Q: What does r²SCAN give for V2WO6 (#136)?
A: The D_calc is 6.69 g/cm³, the formation energy with respect to competing phases is -20 meV atom⁻¹ and the cohesive energy is 6.36 eV/atom.
Experiment gives V2WO6 (P42/mnm) a density of 6560 kg/m³.

Task: estimate the r2SCAN+rVV10 result for manganese(III) fluoride (MnF3) (#15).
Answer: D_calc 3.76 g/cm³, formation energy with respect to competing phases -91 meV atom⁻¹, cohesive energy 4.39 eV/atom and N(EF) 0.06 per eV per atom
In experiments on MnF3 (C2/c), the density is 3.701 g/cm³ (monoclinic, VF3 type, powder, 291 K, X-ray diffraction) and the cohesive energy is 4.12 eV per atom (heats of formation).

Task: estimate the r²SCAN result for (H3O)H2SO4(HSO4)·H2O (P1) (no spin).
Answer: D_calc 1.78 g/cm³ and cohesive energy 3.81 eV/atom

Q: What does r²SCAN give for ScRhGe (#62)?
A: The D_calc is 7.34 g/cm³, the formation energy with respect to competing phases is -61 meV atom⁻¹, the cohesive energy is 5.50 eV/atom and the N(EF) is 0.34 per eV per atom.

Q: What does r²SCAN give for Nb5Te4 (#87)?
A: The D_calc is 8.11 g/cm³, the formation energy with respect to competing phases is 17 meV atom⁻¹, the cohesive energy is 5.03 eV/atom and the N(EF) is 0.57 per eV per atom.

Q: What does r2SCAN+rVV10 give for GdLu3S6 (#11)?
A: The D_calc is 6.63 g/cm³, the formation energy with respect to competing phases is -7 meV atom⁻¹ and the cohesive energy is 6.01 eV/atom.

Task: estimate the r²SCAN result for LaAl (#63).
Answer: D_calc 5.18 g/cm³, formation energy with respect to competing phases -20 meV atom⁻¹, cohesive energy 4.23 eV/atom and N(EF) 0.35 per eV per atom
Experimentally, it has a density of 5.145 g/cm³ (X-ray density).

Q: What does r²SCAN give for Ca2Ir3Al (#166)?
A: The D_calc is 10.65 g/cm³ and the N(EF) is 0.619 per eV per atom.